- β-Si$_3$N$_4$, P$_{Si}$, direction-averaged, q = +1, n$_{def}$ = 1e20 cm⁻³, carrier-phonon scattering not included: HSE06 (partly with r²SCAN force constants) + T-matrix and Boltzmann transport (remark: the same calculation in r2SCAN missed its lab check on dopants that give free carriers; the defect's scattering is probably a little low; this method makes the pure crystal's conductivity far too high; a defect's relative effect may be much too large) loss of lattice thermal conductivity (LTC) at room temperature 8.5 %
- NH$_2$ on the (321) surface of molybdenum: rev-vdW-DF2 adsorbate net charge from Bader charge analysis -0.51 e, Δφ on adsorption at 1.11 nm² per adsorbate -0.33 eV, largest harmonic frequency of the adsorbed species 3423 1/cm
- third TS of the aqueous SiH$_2$(OH)-Ge(GeH$_3$)$_3$ + HF reaction (Si-Ge bond-breaking pathway, cluster model of SiGe), 3 further explicit waters, etchant at 1 mol/L, associative path; at this point: H transfer: B3LYP-D4/C-PCM d(Si–Ge) for the bond to the leaving group 4.648 Å, absolute value of the imaginary frequency 978 1/cm
- hydrogen at the coincidence-lattice interface between Ru(0001) and the N-terminated (000$\bar{1}$) face of wurtzite-structure AlN, solute at its lowest-energy site, one per 0.76 nm², with AlN strained 0.5% and 0.5% to fit a 4:3 surface-cell match at 30° rotation: r2SCAN (remark: an idealized interface, with no sites tried inside the AlN) closest H-Ru separation at the solute atom 1.74 Å, closest H-N separation at the solute atom 2.36 Å, atoms-in-molecules (AIM) charge of the H solute atom -0.22 e, Voronoi cell volume of the H solute 8.5 Å^3
- 3C-SiC (F$\bar{4}$3m), O$_{C}$-V$_{Si}$ pair, 3C polytype, charge -1, spin 1/2, about Cs symmetry, nucleus: C with 3 Si at 1.78 to 1.80 Å, 3.31 Å from the atom with the most spin, mean of 2 alike: HSE06 principal ¹³C hyperfine coupling constant of smallest magnitude 20.0 MHz, ¹³C hyperfine principal value A$_2$ (intermediate in magnitude) 20.2 MHz, A(¹³C) principal value (largest in magnitude) 39.0 MHz, core contribution to A$_{iso}$(¹³C) -6.61 MHz
- one He atom on free-standing monolayer h-BN with a single N vacancy, the relaxed defect's two sides differ, and one is called the upper: rev-vdW-DF2 on r²SCAN+rVV10 geometries (remark: r2SCAN+rVV10 missed its lab check on the few such cases measured) adsorption energy (in its physisorption well on the upper side, negative if bound) -0.024 eV
- a 3-atom Al cluster on Cu(111), lowest form found, unreacted with the surface: RPBE (remark: the same calculation in r2SCAN+rVV10 missed its lab check) binding energy per atom relative to isolated adatoms (positive = bound) 0.27 eV, energy to remove one atom from the cluster as an isolated adatom 0.48 eV, excess energy per atom relative to the bulk metal 0.25 eV, mean adsorption energy per atom relative to free atoms (positive = exothermic) 2.90 eV
- monoclinic ZrO2 (P21/c), interstitial N, charge +3, atom: Zr with 7 O at 2.00 to 2.34 Å and 1 N at 2.70 Å, 2.7 Å from the defect: r²SCAN ΔSCF (remark: such values missed their lab check, which had only other elements) Zr 3d core-level shift relative to the perfect crystal 0.84 eV, Zr 3d BE shift due to initial-state effects, relative to the perfect lattice 0.84 eV, ΔE$_B$(Zr 3d) due to final-state effects (vs. the pristine host) 0.00 eV
- single Mn adatom on freestanding graphene with one C vacancy, lattice expanded 6% in both in-plane directions: HSE06+rVV10 on r²SCAN+rVV10 geometries (remark: the same calculation in r2SCAN+rVV10 missed its lab check) binding energy at the global-minimum site with respect to the free atom, positive if bound 6.03 eV, transition-state energy for penetration relative to the free atom -5.22 eV, most favourable site energy, adatom on the perfect sheet taken as zero -5.49 eV, transition-state energy of through-layer migration, adatom on the pristine layer as reference -4.68 eV
- amorphous InGaZnO_x (In/Ga/Zn molar ratio 5/1/3), O atom (bonded to 2 In and 1 Ga; 3.02 Å from the defect) at an O vacancy (charge 0; the missing O was bonded to 3 In and 1 Ga; nearest metals In at 2.0 Å, In at 2.1 Å, In at 2.3 Å, Ga at 2.6 Å and In at 3.5 Å): LAK on r²SCAN geometries (remark: such values missed their lab check; a learned potential made the glass; it may ionize in a larger cell) NQCC C_Q for ¹⁷O -3.36 MHz
- star-C4 adsorbed on Si-terminated tetragonal MoSi2(112), star-C4: three bare carbon atoms around a fourth: r²SCAN+rVV10//rev-vdW-DF2 (remark: the same calculation in rev-vdW-DF2 missed its lab check; the surface itself rearranges) E$_f$ (vs. CH$_4$(g), H$_2$(g)) 8.51 eV
- slab model of the orthorhombic Pbcn HfO$_2$ (011) surface (free-standing, 7 cation layers), indexing cell: 4.9 × 5.7 × 5.2 Å, adsorbates: none: r²SCAN+rVV10 (remark: this method missed its lab check) deviation of the cation interplanar spacing d_1,2 from its bulk value (planes indexed from the surface, averaged over the two film surfaces) -18.7 %, deviation of the cation interplanar spacing d_2,3 from its bulk value (planes indexed from the surface, averaged over the two film surfaces) 1.0 %, deviation of the cation interplanar spacing d_3,4 from its bulk value (planes indexed from the surface, averaged over the two film surfaces) 1.6 %
- single gas-phase pair of neutral Na and Cs atoms, energetically most favorable electronic state identified: scalar-relativistic r²SCAN energy of the next electron configuration found above the lowest at 2.8 Å separation 0.75 eV, energy of the next electron configuration found above the lowest at 3 Å separation 0.78 eV, energy of the next electron configuration found above the lowest at 3.25 Å separation 0.75 eV
- InGaZnO$_4$ in the amorphous phase, O atom (bonded to 1 In, 1 Ga and 2 Zn at 1.90 to 2.23 Å), quenched, defect-free, sample ID 3: r2SCAN (remark: such values missed their lab check; a learned potential made the glass; the sign means little, as η is near 1) NQCC C_Q for ¹⁷O 1.94 MHz, η (EFG) 0.92
- vacancy-compensated Ca-doped HfO$_2$ (monoclinic, P21/c) with 3.12% Ca on cation sites and 1.56% vacancies on O sites, coherent with the (111) plane of the polar phase at 0% biaxial strain, in its own most stable orientation, one SQS supercell (Hf$_{31}$CaO$_{63}$): r²SCAN+rVV10 (remark: the monoclinic phase is strongly distorted) cell volume normalised by the number of cation sites 34.99 Å^3, average in-plane normal stress, (σ$_1$ + σ$_2$)/2, tension positive 2.4 GPa
- gaseous Pt(CH3)2(CO)2: ωB97M-V//PBE0-D3(BJ) electronic ground-state spin multiplicity 1